crystal, symmetry, method, result
tetragonal ordered Hf0.5Ti0.5O2, "I41md, #109", DFT-r2SCAN, bulk over shear modulus 2.10; longitudinal sound speed 7.29 km/s; transverse sound speed 3.93 km/s; mean sound speed 4.39 km/s; Debye temperature 579 K; minimum lattice thermal conductivity 1.7 W/(m K)
orthorhombic CaMg3Zn4, "Pmma, #51", DFT-r2SCAN, plasma frequency 5.68 eV; rms Fermi velocity 7.82 ×10⁵ m/s; resistivity times mean free path 12.6 ×10⁻¹⁶ Ω m²; lowest plasma frequency 5.35 eV; highest plasma frequency 5.96 eV; resistivity times mean free path along best axis 12.0 ×10⁻¹⁶ Ω m²
monoclinic Cs3BAs2, "C2/c, #15", r2SCAN+rVV10, hole mass (at 19° from c) 2.2 m_e; hole mass (along b) 3.8 m_e; hole mass (at 19° from the normal to the bc plane) 4.4 m_e
rhombohedral VMn5Si2, "R-3m, #166", DFT-r2SCAN, mean Bader charge (V) 0.96 e; mean Bader charge (Mn) -0.03 e; mean Bader charge (Si) -0.41 e